Sc3Al2N5 in Immm, (010) surface, 6.6 Å film | PBE | E_vac − E_CBM: 3.13 eV
ordered Sn0.5Ge0.5Se0.5Te0.5 in P21/m, nanosheet, 1 ML | LDA (remark: doubtful) | E_vac − E_CBM: 3.68 eV